Computed values

TASK run on Se-decorated O vacancy near the interface of amorphous SiO2 on amorphous InGaZnO4 (interface model 2), 0.5 Å into the a-InGaZnO4 from interface 1 (remark: one site in one model; a metastable level in HSE06; the glass itself may hold the carrier; the defect moves or rebonds away from this site; includes a wider rearrangement of the stack; the same calculation in HSE06 missed its lab check) finished: +2/+1 CTL referenced to the VBM of amorphous InGaZnO4 = 0.87 eV